crystal & symmetry & system & theory & result \\
\hline
HfNi2Si2 & I4/mmm & - & SCAN & density of states within about 0.2 eV of the Fermi energy 0.496 states/eV per atom \\
Hf$_{3}$Se$_{4}$Te$_{2}$ & C2/m, no. 12 & -4.5% biaxial strain parallel to (100), zero out-of-plane strain & r2SCAN+D3(BJ) & density of states within about 0.2 eV of the Fermi energy 0.143 states/eV per atom; strain energy 35.77 meV atom⁻¹; mean in-plane normal stress in the tension-positive convention -5.008 GPa \\
AuSn & I4/mmm, no. 139 & - & HSEsol & density of states within about 0.2 eV of the Fermi energy 0.408 states/eV per atom \\
NbAl$_{3}$ & P4/mmm, no. 123 & - & r2SCAN & density of states within about 0.2 eV of the Fermi energy 0.411 states/eV per atom; mean carrier speed at the Fermi energy 6.116 10⁵ m/s; unscreened plasma energy averaged over polarisation directions 6.030 eV; basal-plane Drude plasma energy ħω_p 6.384 eV; intraband plasma energy for polarisation parallel to the c axis 5.253 eV; product of resistivity and electron mean free path, averaged over directions 10.34 10⁻¹⁶ Ω m² \\